Calculations on Ca3Ni2Zn2As4 (space group P-3m1) with r²SCAN yield a spin polarisation of current of -12 %.
With r²SCAN+rVV10, we obtain for KUS2 (space group R-3m) a spin polarisation of current of 100 %.